Calculated properties

compound; symmetry; system; method; remark; result
amorphous GeS2; -; one CO molecule, at one cell's lowest site, centred 2.98 Å from the nearest atom of the undisturbed glass, closest contact C to Ge 2.40 Å; PBE0-D3(BJ) on r²SCAN+rVV10 geometries; "not checked against measurements; a learned potential made the glass"; solution energy (from the free gas, negative if bound) -0.25 eV
BN; F-43m; Si on B's site next to interstitial H, charge 0, C3v symmetry, local vibrational mode: the highest of 2, mainly a stretch of Si-H; PBEsol at r²SCAN's lattice; -; harmonic wavenumber 2587 cm-1
amorphous 1:3:2 indium-gallium-zinc oxide; -; "O atom (bonded to 2 Ga and 1 Zn; 2.73 Å from the defect) at interstitial H (charge -1; as a hydroxyl; nearest metals Ga at 2.4 Å, Zn at 2.4 Å, In at 2.7 Å, Ga at 3.0 Å and Ga at 3.0 Å)"; r2SCAN; "such values missed their lab check; a learned potential made the glass; metals trap two of the electrons, and in HSE06 such forms are almost never as stable as charge +1"; "quadrupole coupling C_Q of ¹⁷O -4.46 MHz; field-gradient asymmetry η 0.77"
niobium in place of an hafnium atom in amorphous Hf41Si11N48; -; arithmetic mean over sites; r2SCAN; "not checked against measurements; a learned potential made the glass; the electronic state varies in some hops; sites were chosen for an easy hop of the host's atom"; "barrier to hop into a neighbouring Hf vacancy 1.67 eV; activation energy of the vacancy hop relative to Hf's own (barrier difference less binding) 0.17 eV"
cubic Y2O3; Ia-3; Hf on Y's site next to interstitial H, charge 0, C1 symmetry, local vibrational mode: the 2nd highest of 3; HSE06 at r²SCAN's lattice; -; harmonic wavenumber 1108 cm-1
clean Ni(111); -; Cl atom (bonded to 3 Ni of the surface) of reacted MoO2Cl2 (split into ClMoO2 (on Ni) and Cl (on Ni)), coverage 1.20 × 10¹⁴ cm⁻²; RPBE ΔSCF on r²SCAN+rVV10 geometries; "its lab check passed, but had no case like this; other products may be lower"; core-level Cl 2p3/2 binding energy (from the Fermi level, calibrated to one measured line) 198.60 eV
amorphous In-Ga-O with In:Ga = 1:1; -; "O atom (bonded to 3 In and 1 Ga; to 1 In and 2 Ga without the defect; 2.32 Å from the defect) at an O vacancy (charge +2; the missing O was bonded to 1 In and 2 Ga; nearest metals Ga at 2.1 Å, In at 2.3 Å, Ga at 2.4 Å, Ga at 3.0 Å and In at 3.5 Å)"; r2SCAN; "such values missed their lab check; a learned potential made the glass"; "quadrupole coupling C_Q of ¹⁷O 3.70 MHz; field-gradient asymmetry η 0.78"
the gas-phase protolysis Pt(CH3)3Cp + CH3CH2OH → Pt(CH3CH2O)(CH3)2Cp + CH4; -; -; ωB97M-V//ωB97X-D3(BJ); this method missed its lab check on activation energies; activation enthalpy at 298 K (from separated reactants, singlet path) 180.7 kJ/mol
gas-phase abstraction MoCp2Cl2 + H → MoCp2Cl + HCl; -; -; PBE0-D3(BJ) on a saddle from the learned potential OrbMol-v2; "not checked against measurements; DFT didn't confirm this saddle"; transition-state electronic energy relative to the separated reactants (doublet path) 22.7 kJ/mol
reaction Ni(iPr-dad)* → Ni* + iPr-dad* on Al-terminated NiAl(100); -; iPr-dad: 1,4-diisopropyl-1,4-diazabutadiene; optB88-vdW//rev-vdW-DF2; "the same calculation in rev-vdW-DF2 missed its lab check; the saddle has no imaginary mode on a rigid slab; the barrier may be too low, as DFT didn't follow the whole path; an earlier saddle may be higher"; activation barrier from the adsorbed reactant 0.71 eV
(101)-oriented α-cristobalite SiO2 with 4.9 single surface silanol groups per square nanometer; -; etch step (*NH)Si(CH3)3 + H2O(g) → *NH2 + Si(CH3)3(OH)(g) (H2O breaking the last Si-N back bond), simulation cell of 1.63 nm²; transition-state theory on HSE06-D3(BJ)//r²SCAN+rVV10; "r2SCAN+rVV10 missed its lab check on barriers; a lower path may exist"; "log10 of the rate of crossing the barrier in s⁻¹ (from the gas at 1 Torr, per free site, 250 °C) -6.2; log10 of the rate of crossing the barrier in s⁻¹ (from the gas at 1 Torr, per free site, 600 °C) -3.4; log10 of the rate constant of crossing the barrier in s⁻¹ (from the adsorbed state, 25 °C) -11.4; log10 of the rate constant of crossing the barrier in s⁻¹ (from the adsorbed state, 250 °C) -1.8; log10 of the rate constant of crossing the barrier in s⁻¹ (from the adsorbed state, 600 °C) 3.3"
aqueous cleavage of the Si-C bond of Si(OH)2-CH2 in the ring Si(OH)2CH2(SiH2CH2) (a cluster model of SiC or SiCO) by F⁻; -; associative pathway, 3 additional explicit waters, etchant concentration 1 mol/L; r²SCAN-D4/SMD//B3LYP-D4; this method missed its lab check; "Gibbs energy barrier at 25 °C (largest rise from the reactants or any minimum reached first) 63.2 kJ/mol; log10 of the Eyring rate per bond in s⁻¹ (25 °C, 1 mol/L of etchant) 1.7"
N out-diffusion at the Co/Si-terminated CoSi(100) surface; -; 1.3 × 10¹⁴ N atoms/cm², migration from the most favorable site 2.15–4.3 Å deep to the most favorable one no deeper than 2.15 Å; r²SCAN+rVV10 on rescaled rev-vdW-DF2 geometries; "not checked against measurements; the slab may have a lower magnetic state; a lower route may have been missed"; overall barrier (without zero-point energy) 1.13 eV
amorphous In-Ga-O with In:Ga = 3:1; -; "In atom (bonded to 6 O; 3.71 Å from the defect) at an O vacancy holding one H (charge +1; as H on metal; the missing O was bonded to 4 In; nearest metals In at 2.2 Å, In at 2.3 Å, In at 2.3 Å, In at 2.4 Å and In at 3.6 Å)"; r2SCAN; "such values missed their lab check, which had only other elements; a learned potential made the glass"; "quadrupole coupling C_Q of ¹¹⁵In 304 MHz; field-gradient asymmetry η 0.70"
amorphous GeSe2 network; -; one N2 molecule, at the bottleneck in one periodic cell, closest contact 2.97 Å between N of the gas and Se of the glass, opening centred 2.51 Å from the nearest atom of the undisturbed structure; transition-state theory on r²SCAN+rVV10; "not checked against measurements; a learned potential made the glass; uncertain by an order of magnitude or more; a real film may be far more permeable"; "log10 of the permeability in mol/(m s Pa) (that cell's, dilute gas, 25 °C) -26.0; log10 of the permeability in mol/(m s Pa) (that cell's, dilute gas, 200 °C) -21.8; log10 of the permeability in mol/(m s Pa) (that cell's, dilute gas, 400 °C) -19.6"
amorphous In-Ga-O with In:Ga = 2:1; -; O atom (bonded to 4 In at 2.16 to 2.23 Å), pristine, quenched model 8; r²SCAN with semicore states; "such values missed their lab check; a learned potential made the glass"; quadrupole coupling C_Q of ¹⁷O -3.67 MHz
amorphous In-Zn-O with In:Zn = 2:1; -; "Zn atom (bonded to 4 O; 3.46 Å from the defect) at interstitial H (charge -1; as H on metal; nearest metals Zn at 1.7 Å, In at 1.9 Å, Zn at 2.8 Å, Zn at 3.0 Å and Zn at 3.4 Å)"; LAK on r²SCAN geometries; "such values missed their lab check; a learned potential made the glass; usually not the lowest form at this charge; includes a lasting rearrangement of the glass"; quadrupole coupling C_Q of ⁶⁷Zn -26.1 MHz
amorphous In-Ga oxide (In:Ga = 1:5); -; "Ga atom (bonded to 5 O; 2.21 Å from the defect) at an O vacancy holding one H (charge +1; as H on metal; the missing O was bonded to 3 Ga; nearest metals Ga at 1.7 Å, Ga at 2.1 Å, Ga at 2.2 Å, Ga at 3.4 Å and Ga at 3.6 Å)"; HSE06 on r²SCAN geometries; "such values missed their lab check; a learned potential made the glass; the structure isn't a minimum in HSE06"; quadrupole coupling C_Q of ⁷¹Ga -20.0 MHz
initially bare tetragonal SrTiO3(001), TiO2-ended, after replacing 7.4 O per nm² by S; -; reaction O(surface) + H2S(g) → S(surface) + H2O(g), surface area of 1.21 nm² per cell; r²SCAN+rVV10; "not checked against measurements; a rebuilt layer, which a real surface needn't reach"; "mean reaction energy (from zero up to this coverage) 0.16 eV; mean reaction energy (from 5.0 per nm² up to this coverage) 0.46 eV"
TS for the homogeneous vapor-phase exchange of ligands that converts ZrF4 and SiH(CH3)3 into ZrHF3 and SiF(CH3)3; -; singlet PES; ωB97X-D3(BJ); -; "Si-F distance (forming bond) 1.89 Å; Si-F Mayer bond order (forming bond) 0.53"
bare Au(111); -; "N atom (in C2H6N; bonded to 2 C, and to 2 Au of the surface) of the adsorbed product of the step SiMe3(NMe2) → SiMe3* + NMe2*, coverage 0.86 per nm²"; r²SCAN on r²SCAN+rVV10 geometries; "the real surface's full reconstruction is left out; the product may have lower forms"; "Bader charge of N (ground state) -1.01 e; Bader charge of N (with the core hole, counting its charge) -1.09 e; adsorbate's gain of Bader electrons with the core hole (which overstates the charge transfer) 0.74"
TiSi2 (Strukturbericht C54), (113) twin boundary, Mn on Si site; -; substituting on the most compressed Si site, one solute atom per 0.72 nm², with a the shortest axis and c the longest; r2SCAN; not checked against measurements; segregation energy from a substitutional site in bulk TiSi2 (negative if bound) -0.42 eV
bare Pt(111); -; "surface Pt atom (bonded to 9 Pt, and to C of the adsorbate; 0.2 Å above the adsorbate-free surface's top heavy atom; one of 3 alike) beside the adsorbed product of the step CCTBA → CO* + C11H10Co2O5* (CCTBA dissociates at its Co-C bond), coverage 0.94 per nm²"; r²SCAN ΔSCF on r²SCAN+rVV10 geometries; "its lab check passed, but had no case like this; the program warned about the relaxation's electronic state; the product may have lower forms"; "core-level Pt 4f7/2 binding energy (from the Fermi level, calibrated to one measured line) 71.75 eV; core-level Pt 4f7/2 binding-energy shift (relative to the substrate's own line) 0.69 eV; initial-state part of the Pt 4f7/2 shift (relative to the substrate's own line) 0.32 eV; final-state (screening) part of the Pt 4f7/2 shift (relative to the substrate's own line) 0.37 eV"
amorphous 2:1:3 indium-gallium-zinc oxide; -; "Ga atom (with a share of the trapped electrons; neighbours O at 1.84, 1.92 and 1.95 Å; nearest metal In at 2.67 Å; 3.8 Å from the defect) at interstitial H (charge -1; as a hydroxyl; nearest metals In at 2.5 Å, In at 2.5 Å, Zn at 2.9 Å, In at 2.9 Å and Zn at 3.0 Å)"; r²SCAN ΔSCF; "not checked against measurements; a learned potential made the glass; metals trap two of the electrons, and in HSE06 such forms are almost never as stable as charge +1; includes a lasting rearrangement of the glass; without the cell's charged background, about 0.2 eV higher per unit of positive charge"; core-level Ga 2p binding-energy shift (relative to its element's mean in the defect-free film) -0.39 eV